Calculations on a silver interstitial defect (Ag$_\text{i}$) in hexagonal cadmium selenide with r2SCAN+rVV10 yield a Bader charge of the Ag atom (defect charge +1) of 0.34 e.
With r2SCAN, we obtain for a silver interstitial defect (Ag$_\text{i}$) in indium aluminum phosphide InAl$_3$P$_4$ [P$\bar{4}$3m] (an ordered alloy) a Bader charge of the Ag atom (defect charge +1) of 0.07 e.
With r2SCAN, we obtain for substitutional silver on the boron site (AgB) in Al$_7$BN$_8$ [Cm] (an ordered alloy) (remark: this charge state isn't settled) a Bader charge of the Ag atom (defect charge +1) of 0.76 e and a Bader charge of the Ag atom (defect charge 0) of 0.68 e.